Formula; Symmetry; Case; Theory; Remark; Result
GaAl3P2Sb2; Cm; -; AM05; -; hole eff. mass (directional harmonic avg.) 0.202 m0
Ta2Si; I4/mcm; Cd substituting for Si, 1 in 8; WC; doubtful: it includes the strain energy of another functional's geometry; substitution energy E_sub 3.64 eV
MgCdTe2; Cm; (010) surface, 6.9 Å film; DFT-HSE06; -; ionization potential 5.99 eV
LuScZrO5; Cmc2_1, #36; -; DFT-r2SCAN; -; "lattice parameter along the a axis 4.019 Å; unit-cell parameter b 10.69 Å; unit-cell parameter c 10.58 Å"
Sr2Mn3As2O2(100) surface; I4/mmm, #139; film thickness 3.9 Å; DFT-r2SCAN; doubtful; vacuum work function 2.57 eV
FrCu3S2; P-3m1, #164; -; r2SCAN+D3(BJ)-ATM; -; "calculated width of the largest electronic gap close to EF 1.755 eV; calculated ε(lowest unoccupied) − ε(highest occupied) 1.755 eV"
Zr4RuRh3; Amm2, #38; -; DFT-r2SCAN; -; bulk modulus K 177 GPa
SrY2S3(11-20) surface; P-3m1, #164; film thickness 4.0 Å; DFT-r2SCAN; -; "mean NN distance 2.647 Å; geometric slab thickness excluding atomic radii 2.370 Å; closest atom–atom distance 2.603 Å"